Simulation summary

HSE06 predicts that a vacancy of Zn next to interstitial H in wurtzite ZnO in P63mc (charge 0, spin 1/2, about C1 symmetry, nucleus: Zn with 4 O at 1.93 to 2.01 Å, 2.01 Å from the atom with the most spin) (remark: the isotropic part lacks core polarization) has an isotropic ⁶⁷Zn hyperfine coupling a of -18.5 MHz and an axial ⁶⁷Zn hyperfine coupling b (A∥ = a + 2b) of 2.32 MHz.